r²SCAN predicts that LaRh3O6 in Cmcm has a heat of formation of -1.62 eV/atom.
r²SCANh predicts that BaSr3W4O4N8 in P1 has a heat of formation of -1.56 eV/atom.